First-principles data

With hybrid DFT (HSE06), we obtain for the (110) surface of Ti3Fe2Pd [P4/mmm] (6.1 Å film) a calculated electronic band gap of 0.00 eV. Calculations on a (100) film of ZrPd2Zn2 (about 11 Å thick (on the ordered crystal's own axes)) with hybrid DFT (HSE06) yield a calculated electronic band gap of 0.00 eV. Calculations on MgHgZn2SeS3 [Cm] with hybrid DFT (HSE06) yield a calculated electronic band gap of 2.32 eV. With DFT-PBEsol, we obtain for the inverse trirutile Cr₂TeO₆ (001) surface (d_slab = 13.7 Å) a calculated electronic band gap of 0.00 eV. With HSEsol, we obtain for the (001) surface of ScZnSn [Pnma] (12.3 Å film) a calculated electronic band gap of 0.00 eV. With DFT (LDA), we obtain for Y₂PTe [P6₃/mmc, #194] a calculated electronic band gap of 0.00 eV. With hybrid DFT (HSE06), we obtain for a two-dimensional (2D) nanosheet of NiSe [P-3m1, #164] (2L) a calculated electronic band gap of 0.00 eV. Calculations on Ta₃W₂Mo [P4/mmm, #123] with DFT-PBEsol yield a calculated electronic band gap of 0.00 eV. With HSE06+D3, we obtain for HfSn₄SSe₉ [Cm, #8] a calculated electronic band gap of 0.99 eV. With hybrid DFT (HSE06), we obtain for a (110)-oriented film of Cs₂RbScF₆ (thickness ≈ 13 Å, indices referred to the ordered cell) a calculated electronic band gap of 7.36 eV. With hybrid DFT (HSE06), we obtain for the Li₂SrSe₂ (11-20) surface [P-3m1, #164] (d_slab = 10.7 Å) a calculated electronic band gap of 3.54 eV. Calculations on the ScZnIn₂ (001) surface [Cmcm, #63] (d_slab = 5.0 Å) with hybrid DFT (HSE06) yield a calculated electronic band gap of 0.00 eV. With HISS, we obtain for a (100) film of BeZn2Te3 (about 8 Å thick ({110} on the underlying cubic axes)) a calculated electronic band gap of 3.01 eV. Calculations on the Ti₃Al₇ (110) surface [C2/m, #12] (d_slab = 3.7 Å) with DFT (LDA) yield a calculated electronic band gap of 0.00 eV. With DFT (LDA), we obtain for the V₂NiCu (110) surface [P4/mmm, #123] (d_slab = 3.5 Å) a calculated electronic band gap of 0.00 eV. With rev-vdW-DF2, we obtain for La4SiGeBr4 [P2/m] a calculated electronic band gap of 0.34 eV. Calculations on the Cd₃Se₂Te (010) surface [Cc, #9] (d_slab = 11.4 Å) with hybrid DFT (HSE06) yield a calculated electronic band gap of 1.93 eV. Calculations on a (100)-oriented film of Tc₂P₃ (thickness ≈ 10 Å) with hybrid DFT (HSE06) yield a calculated electronic band gap of 0.00 eV. With hybrid DFT (HSE06), we obtain for the Rb₂NaZrOF₅ (100) surface [I4mm, #107] (d_slab = 6.1 Å) a calculated electronic band gap of 5.72 eV. With HSEsol, we obtain for the (110) surface of ZrTiPd2 [P4/mmm] (8.7 Å film) a calculated electronic band gap of 0.00 eV. With r²SCAN+D3(BJ)-ATM, we obtain for Mg5Pd4Sn [P4/mmm] a calculated electronic band gap of 0.00 eV. Calculations on Mo₂Pd₁₀CuAg₃ [Amm2, #38] with r²SCAN+SOC yield a calculated electronic band gap of 0.00 eV. Calculations on the Co₂PtNi (100) surface [I4/mmm, #139] (d_slab = 3.6 Å) with LDA+SOC yield a calculated electronic band gap of 0.00 eV. With WC, we obtain for the V₃Mo₂Rh (110) surface [P4/mmm, #123] (d_slab = 8.6 Å) a calculated electronic band gap of 0.00 eV. With HSE06+D3, we obtain for Zr₂SOH₂Br₂ [Pm, #6] a calculated electronic band gap of 3.30 eV. With vdW-DF3-opt1, we obtain for the Ru₃Co (10-10) surface [P6₃/mmc, #194] (d_slab = 4.6 Å) a calculated electronic band gap of 0.00 eV. Calculations on the CsCl-type VTc (110) surface (d_slab = 10.6 Å) with hybrid DFT (HSE06) yield a calculated electronic band gap of 0.00 eV. With DFT (r2SCAN), we obtain for AuAg4In [P3m1] a calculated electronic band gap of 0.00 eV. Calculations on the InGa₂As₂Sb (100) surface [Imm2, #44] (d_slab = 8.4 Å) with HSE03 yield a calculated electronic band gap of 1.34 eV. Calculations on ordered YAgSe₀.₇₅S₀.₂₅Te [Pm, #6] with hybrid DFT (HSE06) yield a calculated electronic band gap of 2.33 eV. Calculations on the LiMgH₃ (11-20) surface [R-3, #148] (d_slab = 7.4 Å) with WC yield a calculated electronic band gap of 3.19 eV. With HSE12s, we obtain for the B19 TiPd (100) surface (d_slab = 13.6 Å) a calculated electronic band gap of 0.00 eV.